{"compound": "α-GaN", "system": "gallium-site iron complexed with gallium-site germanium, charge 0, spin 2, about C1 symmetry, nucleus: Ga with 4 N at 1.91 to 1.96 Å, 3.19 Å from the atom with the most spin", "method": "DD-PBE0 on HSE06 geometries", "nuclear quadrupole coupling constant (NQCC) of gallium-69 [MHz]": -10.2, "atomic spin population (Voronoi partitioning) [electrons]": 0.006}